Calculated properties

homogeneous gas-phase step Sc(N(CH₃)₂)3 + NH₂ ⟶ NH₃ + Sc(CH₃NCH₂)(N(CH₃)₂)2 by transition-state theory with Eckart tunneling on ωB97M-V//ωB97X-D3(BJ) (remark: not checked against measurements; in ωB97M-V at 300 °C it's limited by collisions, so only an upper bound; overstated, as the saddle lies below the reactants) -> log10 k at 100 °C (high-pressure limit, k in cm³ molecule⁻¹ s⁻¹) -9.2, log10 k at 200 °C (high-pressure limit, k in cm³ molecule⁻¹ s⁻¹) -9.2, log10 k at 300 °C (high-pressure limit, k in cm³ molecule⁻¹ s⁻¹) -9.1, log10 k at 400 °C (high-pressure limit, k in cm³ molecule⁻¹ s⁻¹) -9.1
the gas-phase protolysis SiCl3F + HF → SiCl2F2 + HCl by transition-state theory with Eckart tunneling on ωB97M-V//ωB97X-D3(BJ) (remark: this method missed its lab check on rates) -> log10 k at 100 °C (high-pressure limit, k in cm³ molecule⁻¹ s⁻¹) -29.1, log10 k at 200 °C (high-pressure limit, k in cm³ molecule⁻¹ s⁻¹) -25.7, log10 k at 300 °C (high-pressure limit, k in cm³ molecule⁻¹ s⁻¹) -23.5, log10 k at 400 °C (high-pressure limit, k in cm³ molecule⁻¹ s⁻¹) -21.9
the gas-phase abstraction SiH(N(CH3)2)3 + NH2 → Si(N(CH3)2)3 + NH3 by transition-state theory with Eckart tunneling on PBE0-D3(BJ)//ωB97X-D3(BJ) -> log10 k at 100 °C (high-pressure limit, k in cm³ molecule⁻¹ s⁻¹) -12.3, log10 k at 200 °C (high-pressure limit, k in cm³ molecule⁻¹ s⁻¹) -12.3, log10 k at 300 °C (high-pressure limit, k in cm³ molecule⁻¹ s⁻¹) -12.3, log10 k at 400 °C (high-pressure limit, k in cm³ molecule⁻¹ s⁻¹) -12.3
the gas-phase silylation Mo((CH3)3CN)2Cl2 + Si2H6 → Mo((CH3)3CN)2(SiH3)Cl + SiH3Cl by transition-state theory with Eckart tunneling on PW6B95-D3(BJ)//ωB97X-D3(BJ) (remark: not checked against measurements) -> log10 k at 100 °C (high-pressure limit, k in cm³ molecule⁻¹ s⁻¹) -30.9, log10 k at 200 °C (high-pressure limit, k in cm³ molecule⁻¹ s⁻¹) -27.7, log10 k at 300 °C (high-pressure limit, k in cm³ molecule⁻¹ s⁻¹) -25.6, log10 k at 400 °C (high-pressure limit, k in cm³ molecule⁻¹ s⁻¹) -24.1
gas-phase reaction Ta(NH₂)₃I₂ + NH₃ → Ta(NH₂)₄I + HI by transition-state theory with Eckart tunneling on PBE0-D3(BJ)//ωB97X-D3(BJ) (remark: the same calculation in ωB97M-V missed its lab check on rates) -> log10 k at 100 °C (high-pressure limit, k in cm³ molecule⁻¹ s⁻¹) -17.6, log10 k at 200 °C (high-pressure limit, k in cm³ molecule⁻¹ s⁻¹) -16.5, log10 k at 300 °C (high-pressure limit, k in cm³ molecule⁻¹ s⁻¹) -15.9, log10 k at 400 °C (high-pressure limit, k in cm³ molecule⁻¹ s⁻¹) -15.4
the gas-phase protolysis Pt(CH3)CpCl2 + HCl → PtCpCl3 + CH4 by transition-state theory with Eckart tunneling on r2SCAN-D4//ωB97X-D3(BJ) (remark: the same calculation in ωB97M-V missed its lab check on rates) -> log10 k at 100 °C (high-pressure limit, k in cm³ molecule⁻¹ s⁻¹) -32.8, log10 k at 200 °C (high-pressure limit, k in cm³ molecule⁻¹ s⁻¹) -28.5, log10 k at 300 °C (high-pressure limit, k in cm³ molecule⁻¹ s⁻¹) -25.7, log10 k at 400 °C (high-pressure limit, k in cm³ molecule⁻¹ s⁻¹) -23.7
exchange reaction W(CH₃)₆(g) + AlH₃(g) → WH(CH₃)₅(g) + AlH₂(CH₃)(g) by transition-state theory with Eckart tunneling on PBE0-D3(BJ)//ωB97X-D3(BJ) (ωB97X-V for some structures) (remark: not checked against measurements; overstated, as the saddle lies below the reactants) -> log10 k at 100 °C (high-pressure limit, k in cm³ molecule⁻¹ s⁻¹) -11.1, log10 k at 200 °C (high-pressure limit, k in cm³ molecule⁻¹ s⁻¹) -11.6, log10 k at 300 °C (high-pressure limit, k in cm³ molecule⁻¹ s⁻¹) -11.8, log10 k at 400 °C (high-pressure limit, k in cm³ molecule⁻¹ s⁻¹) -12.0
the gas-phase ligand exchange MoO2I2 + SiCl4 → MoO2ClI + SiCl3I by transition-state theory with Eckart tunneling on PW6B95-D3(BJ)//ωB97X-D3(BJ) (remark: not checked against measurements) -> log10 k at 100 °C (high-pressure limit, k in cm³ molecule⁻¹ s⁻¹) -32.3, log10 k at 200 °C (high-pressure limit, k in cm³ molecule⁻¹ s⁻¹) -28.7, log10 k at 300 °C (high-pressure limit, k in cm³ molecule⁻¹ s⁻¹) -26.3, log10 k at 400 °C (high-pressure limit, k in cm³ molecule⁻¹ s⁻¹) -24.6